Na3AlAs2 (Ibam): theory against experiment

Density
- calculated, r2SCAN: 2.82 g/cm³
- calculated, SCAN: 2.85 g/cm³
- calculated, vdW-DF3-opt2: 2.84 g/cm³
- calculated, HSEsol: 2.85 g/cm³
- calculated, r2SCANh: 2.83 g/cm³
- calculated, PBE: 2.74 g/cm³
- calculated, r2SCAN+rVV10: 2.88 g/cm³
- experiment: 2.8 g/cm³ (orthorhombic, calculated from lattice parameters, X-ray)